Computed values

With r²SCAN+U+rVV10, we obtain for cubic Cr3NaRb4Br12 [Im-3m] a volume of 29.5 Å³ per atom.
Calculations on orthorhombic ZnRh2Ba2 [Immm] with r2SCAN yield a volume of 24.7 Å³ per atom.
Calculations on Au4SnSb3 [Pm-3m] with r2SCAN yield an elastic constant (C11) of 187 GPa, an elastic constant (C12) of 41.2 GPa and an elastic constant (C44) of 8.8 GPa.
Calculations on orthorhombic RuCs5O4F2 [Amm2] with r²SCAN+rVV10 yield a magnetisation of 0.039 T.